Task: estimate the r²SCAN+rVV10 result for the band of the C-C stretch of CH3 bonded to C (mixed with the rock of CH3 bonded to C; antisymmetric N-C stretch of CH2 bonded to C and N; the 3rd highest in wavenumber of 3 such; one mode per cell) at the reacting site after the step O-H* + SiMe3(NEt2) → O-SiMe2(NEt2)* + CH4 on α-cristobalite SiO₂(101) surface with 4.9 single silanol groups per nm² (in-plane cell area of 1.6 nm²) (remark: not checked against measurements; the product may have lower forms).
Answer: infrared intensity I⊥ (per cell, field perpendicular to the surface plane) 12 km/mol

Q: What does rev-vdW-DF2 give for the band of the bend of GeH bonded to three Si (4 modes per cell) at the reacting site before the step H* + H* → H2(g) (at two neighbouring top atoms (Ge-H and Ge-H)) on H-covered Si(111) (1.2 nm² cell) (remark: not checked against measurements)?
A: The infrared intensity I⊥ (per cell, field perpendicular to the surface plane) is 0.0 km/mol.

Q: What does rev-vdW-DF2 give for the band of the wag of NH2 bonded to Hf (mixed with the torsion of NH2 bonded to Hf; 3 modes per cell) at the reacting site after the step N-HfCl(NH2)2* + NH3 → N-Hf(NH2)3* + HCl (earlier: HfCl4 binds at N-H and loses Cl as HCl, then NH3 replaces the grafted group's Cl with NH2, releasing HCl (twice)) on β-Si3N4(0001) with 6.0 NH2 and 6.0 NH per nm² (1.5 nm² cell) (remark: not checked against measurements; the product may have lower forms; less sure, as it couples to atoms that were held)?
A: The infrared intensity I⊥ (per cell, field perpendicular to the surface plane) is 18 km/mol.

Q: What does GGA-PBEsol give for the band of the bend of GeH bonded to three Ge (2 modes per cell) at the reacting site after the step S-H* + MoO2Cl2 → S-MoO2Cl* + HCl on Ge(100)-(2×1), with one SH and one H on each dimer, and every SH on the same side of the row (1.3 nm² cell) (remark: not checked against measurements; the product may have lower forms)?
A: The infrared intensity I⊥ (per cell, field perpendicular to the surface plane) is 0.1 km/mol.